Computed values

compound, space group, functional, volume per atom [Å^3/atom]
Hg2SnGeBi3P, "P1, #1", PET-MAD-S 1.6 (machine-learned potential), 32.8
TaNbS4, "P2/m, #10", r2SCAN+rVV10, 20.0